Task: estimate the HISS result for an N vacancy with added H and F near the interface of Si3N4 on the polar faces of GaN (distance from interface 1 1.4 Å, within GaN, (0001) Ga-face in contact with Si3N4) (remark: one site in one model; the same calculation in HSE06 missed its lab check).
Answer: energy of the +3/+1 transition level relative to the valence-band edge of GaN 2.48 eV

Task: estimate the r2SCAN+rVV10 on rev-vdW-DF2 geometries result for an ordered monolayer of the thiol C11H25NS (R-SH → RS* + ½ H2, R = 11-aminoundecyl) on pristine Ir(111) (5.24 × 10¹⁴ molecules/cm², 1 per cell) (remark: this kind of calculation missed its lab check; such changes were mostly too negative).
Answer: coating-induced work function change -2.67 eV

Q: What does LAK ΔSCF on r2SCAN geometries give for a Ga atom (neighbours O at 1.82, 1.83, 1.84 and 1.90 Å; nearest metal In at 3.28 Å) in a-InGaZnO (In:Ga:Zn = 10:1:1) (pristine structure from quench run 5) (remark: not checked against measurements; a learned potential made the glass)?
A: The Ga 2p core-level binding energy shift relative to the Ga average in the defect-free film is -0.35 eV.

Task: estimate the r2SCAN ΔSCF on r2SCAN+rVV10 geometries result for a C atom (in a molecule with no bond to the surface; bonded to 3 H and C; one of 3 alike) of intact adsorbed PEt3 on silanol-terminated SiO2 (α-cristobalite, (101) face) with 4.9 single ≡Si–OH sites per nm² (surface coverage 0.61 nm⁻²) (remark: its lab check passed, but had no case like this).
Answer: C 1s binding energy (referenced to the vacuum level of the adsorbate-free surface, calibrated to one measured line) 290.33 eV

Q: What does harmonic transition-state theory on rev-vdW-DF2 give for the reaction Hf(NH2)I4* → HfI4* + NH2* on Hf/N-terminated HfN(100) (remark: this method missed its lab check on barriers)?
A: The log₁₀ of the forward rate constant k_f (s⁻¹) at 200 °C is 1.9, the log₁₀ of the forward rate constant k_f (s⁻¹) at 300 °C is 3.7, the log₁₀ of the forward rate constant k_f (s⁻¹) at 400 °C is 5.1 and the lg(k_rev/s⁻¹) at 300 °C, site-normalised, unit coverages is 3.4.

Q: What does optB88-vdW//rev-vdW-DF2 give for the reaction HCOOH* → CHOH* + O* on Mo(321) precovered with 1.8 acac per nm² (1.67 nm² cell, acac: acetylacetonate) (remark: not checked against measurements; the layer has a lower arrangement that the search missed)?
A: The reaction energy E_rxn, non-interacting separate adsorbates is -1.16 eV.

Task: estimate the r2SCAN+rVV10 result for one triplet O2 molecule in amorphous Al3O3N (at one cell's lowest site, centred 2.18 Å from the nearest atom of the undisturbed glass, closest contact O to Al 2.16 Å) (remark: not checked against measurements; a learned potential made the glass; the search can miss sites where the gas takes an electron or reacts; the gas is partly an ion, which semilocal DFT favours; another electronic state may be lower).
Answer: energy of solution from the gas phase (negative if energetically favourable) 1.09 eV and zero-point correction to the dissolution energy 0.06 eV

Q: What does r2SCAN+rVV10 give for the ligand transfer F* + SiF2Cl2 → Cl* + SiF3Cl, which hands Cl to a top Hf atom (originally bonded to 5 F and 3 O) on fluorinated m-HfO2(-111) with 18.3 F/nm² (in-plane supercell area: 1.31 nm2) (remark: other bonds change too; the product has a lower form; the starting site has a lower form; the surface is metastable, as it has a lower form)?
A: The equilibrium length of the newly formed Cl-Hf bond in the optimized product structure is 2.60 Å.

Q: What does dielectric-dependent range-separated hybrid r2SCAN give for a single nickel adatom on a free-standing 2H-MoS2 monolayer compressed biaxially by 2% (remark: such values missed their lab check)?
A: The transition level ε(+/0) measured from the VBM is 0.67 eV, the transition level ε(+/0) measured down from the CBM is 2.34 eV and the CTL (+1/0) w.r.t. vacuum is -5.91 eV.

Task: estimate the harmonic transition-state theory on rev-vdW-DF2 result for the decomposition of adsorbed acetylacetonate into CH3CCHC(CH3)O* and O* on Al-terminated NiAl(100) (acac: acetylacetonate) (remark: this method missed its lab check on barriers).
Answer: log₁₀ of the forward rate constant k_f (s⁻¹) at 200 °C 10.6, log₁₀ of the forward rate constant k_f (s⁻¹) at 300 °C 11.0, log₁₀ of the forward rate constant k_f (s⁻¹) at 400 °C 11.4 and lg(k_rev/s⁻¹) at 300 °C, site-normalised, unit coverages 1.4

Q: What does r2SCAN+rVV10 give for a single Al atom adsorbed on the Ag(111) surface at a biaxial tensile strain of 3% (remark: not checked against measurements)?
A: The minimum activation energy for surface diffusion by hopping is 0.035 eV and the surface exchange barrier is 0.493 eV.

Task: estimate the r2SCAN-D4/SMD//B3LYP-D4 result for wet-chemical Si-Ge bond oxidation in SiGe (SiH3-GeH3 cluster) by aqueous H2O2 containing NH3 (3 additional explicit water molecules, 1 M preassociated etchant, stepwise oxidation) (remark: this method missed its lab check).
Answer: Gibbs free energy of the reactant complex relative to the separated reactants at 25 °C 27.8 kJ mol⁻¹, Gibbs free energy change at 25 °C from the separated reactants to transition state 1 (Si-O bond-forming step) 52.3 kJ mol⁻¹, Gibbs free energy change for forming the intermediate adduct from the separated reactants at 25 °C 45.8 kJ mol⁻¹, TS2 free energy at 25 °C referenced to infinitely separated reactants (Ge-O bond making, Si-Ge and O-O bond breaking, H transfer) 48.1 kJ mol⁻¹ and G(product complex) − G(separated reactants) at 25 °C -395.4 kJ mol⁻¹